First-principles data

With r2SCAN+rVV10, we obtain for a Si atom (bonded to 3 C and N) of intact adsorbed trimethyl(pyrrolidino)silane on dehydrated amorphous SiO₂ surface exposing strained silicon atoms and bearing 1.4 free OH groups per square nanometer (adsorbed at an areal density of 0.69/nm²) (remark: one small patch, and a learned potential made the glass; the surface is metastable, as it has a lower form) a min. Si-C bond distance of 1.86 angstrom, a d_max(Si–C) of 1.87 angstrom, a bonded Si–N distance of 1.86 angstrom and a vertical offset Δz from the highest non-H atom of the pre-adsorption surface of 1.0 angstrom.
Calculations on a Si atom (in C3H9Si; bonded to 3 C, and to 3 W of the surface) of reacted SiMe3Cl (split into C3H9Si (on W) and Cl (on W)) on pristine tungsten (110) substrate (adsorbed at an areal density of 0.88/nm²) with r2SCAN+rVV10 (remark: other products may be lower) yield a min. Si-C bond distance of 1.90 angstrom, a d_max(Si–C) of 1.92 angstrom, a shortest Si(adsorbate)–W(surface) bond length of 2.63 angstrom, a max. Si-W bond length (adsorbate-substrate) of 2.75 angstrom and a vertical offset Δz from the highest non-H atom of the pre-adsorption surface of 2.2 angstrom.